Computed values

TASK run on CaHf3Pd12 (P4/mmm), neutral Hf-site vacancy (VHf) (site 2 of 2), 32 atoms/cell finished: density of electronic states g(E) within roughly 0.4 eV on either side of the Fermi level = 0.476 states/eV per atom
GGA-PBEsol run on CaMg6Cu6 (P6/mmm), neutral Mg-site vacancy (VMg) (15-fold site), 39 atoms/cell finished: density of electronic states g(E) within roughly 0.4 eV on either side of the Fermi level = 0.451 states/eV per atom
GGA-PBEsol run on Pt5Ag3 (Amm2) finished: density of electronic states g(E) within roughly 0.4 eV on either side of the Fermi level = 0.755 states/eV per atom
HISS+SOC run on TiZrO (P3m1) finished: density of electronic states g(E) within roughly 0.4 eV on either side of the Fermi level = 0.248 states/eV per atom
MS-B86bl run on V3AlC2 (P63/mmc), neutral H at an interstitial site (H_i), 48 atoms/cell finished: density of electronic states g(E) within roughly 0.4 eV on either side of the Fermi level = 0.484 states/eV per atom
r²SCAN+SOC run on Ti10PtSb5 (I422), neutral Ti-on-Sb antisite defect (TiSb) (next to 2 Pt and 8 Ti), 32 atoms/cell finished: density of electronic states g(E) within roughly 0.4 eV on either side of the Fermi level = 0.873 states/eV per atom
HSE06 hybrid DFT run on Sc4FeRh3 (I4/mmm) finished: density of electronic states g(E) within roughly 0.4 eV on either side of the Fermi level = 0.302 states/eV per atom
HSE06 hybrid DFT run on V2NAs (P63/mmc), Nb substituting for V, 1 in 16 finished: density of electronic states g(E) within roughly 0.4 eV on either side of the Fermi level = 0.578 states/eV per atom
DFT-LDA run on ScInTe2 (R3m), neutral In vacancy, 28-atom cell finished: density of electronic states g(E) within roughly 0.4 eV on either side of the Fermi level = 0.175 states/eV per atom
SOGGA run on Zr7CN6 (C2/m) finished: density of electronic states g(E) within roughly 0.4 eV on either side of the Fermi level = 0.317 states/eV per atom
GGA-PBEsol run on Y4Si3 (I-43d) (remark: doubtful: the average over energy may be far from the value at the Fermi level itself, and can even change the other way) finished: density of electronic states g(E) within roughly 0.4 eV on either side of the Fermi level = 0.444 states/eV per atom
r²SCAN+rVV10 run on Ti2Ru3IrAl2 (P4/mmm), Co incorporated on the Ru sublattice (CoRu) (next to 4 Al and 4 Ti), substitution level 1/12 finished: density of electronic states g(E) within roughly 0.4 eV on either side of the Fermi level = 0.264 states/eV per atom